Calculated properties

compound  space group  method  heat of formation [eV/atom]
B₂FeW₂  No. 127  r²SCAN  -0.38